formula  symmetry  theory  calculated E_gap [eV]
IrNNa2  #152  r2SCANh  1.76